- Cr5Al (Cmmm), Si_Al defect, 1 out of 4: r2SCAN (remark: doubtful) cell length a 4.174 Å, b lattice parameter 12.52 Å, c-axis lattice parameter 2.978 Å, mean dopant–neighbour distance over the 14 closest atoms 2.728 Å, relative change in mean atomic volume -2.559 %
- Au4Ag5In, (100) thin film, about 7 Å thick, orientation given in the ordered crystal's axes, with copper in place of the outermost silver: r2SCAN E_vac − EF 4.51 eV
- Rh2O3(II), (100) surface, thickness t = 14.5 Å: CHGNet 0.3.0 (machine-learned potential) γ_surf 0.63 J m⁻²
- IrNiSi (P4/nmm), (100) surface, thickness t = 12.2 Å: PBEsol γ_surf 2.37 J m⁻²
- ZrNi3S3 (R-3), Pd_Ni defect, 1 out of 12: PBEsol (remark: doubtful: the cells may be in different spin or electronic states, so their differences needn't come from the stated change) density of states N(E) averaged over approximately EF ± 0.4 eV 0.685 states/eV per atom, net μ_spin per cell 0.025 μB, highest spin magnetic moment among all atomic sites 0.347 μB
- WMo3Se4Te4 (Pmm2): r²SCAN+rVV10 calculated largest energy gap near the Fermi level 0.875 eV, calculated E_gap (HOMO-LUMO) 0.875 eV
- La8SnBi4Te3 (R-3m), Mo_Bi defect (site 1 of 2), 1 out of 8: r2SCAN energy of substitution 5.71 eV
- CaY2O2 (I4/mmm), (100) surface, thickness t = 5.8 Å: HSE06 (remark: doubtful: it includes the strain energy of another functional's geometry) γ_surf 0.77 J m⁻²
- In4AlP3As2 (Cm), Se_As defect, 1 out of 6: HSE06 calculated largest energy gap near the Fermi level 1.087 eV, calculated E_gap (HOMO-LUMO) 0.000 eV
- VRh5 (Amm2): r2SCAN atomic volume 13.5 Å³/atom
- La3Ga3Al (P-1): HSE06 density of states N(E) averaged over approximately EF ± 0.4 eV 0.529 states/eV per atom
- Au13Cu2 (P-1), Zn_Au defect (site 6 of 7), 1 out of 26: SG4 (remark: doubtful: it includes the strain energy of another functional's geometry) energy of substitution -0.60 eV
- Co2Ni2GeSi3 (Fmm2), (110) surface, thickness t = 4.4 Å: HISS (remark: doubtful: it includes the strain energy of another functional's geometry) γ_surf 1.07 J m⁻²
- Rb2PdN2O4Cl2 (Cmce), Cu_i[0] defect, 44-atom supercell: LDA+U (remark: doubtful: a missing or small moment may come from starting with too little spin, or none) net μ_spin per cell 0.000 μB, highest spin magnetic moment among all atomic sites 0.000 μB
- Mg2Ir2Si (P4/mbm), neutral Mg vacancy, 40-atom cell: HSE06 density of states N(E) averaged over approximately EF ± 0.4 eV 0.260 states/eV per atom
- BaSr2CaSb2O (I4mm): LDA ΔHf -1.72 eV atom⁻¹